DFT results

When CdPbSSe (space group I-4m2, no. 119) is calculated with DFT-PBE (remark: doubtful: it includes the strain energy of another functional's geometry), the mixing enthalpy with respect to P4/mmm PbCdS2 and P4/mmm PbCdSe2 is 7.473 meV per atom.
When Pb2Cd2SeS3 (space group I4/mmm) is calculated with DFT (LDA) (remark: doubtful: the cell and its end members may not have kept one structure), the mixing enthalpy with respect to P4/mmm PbCdS2 and P4/mmm PbCdSe2 is -3.362 meV per atom.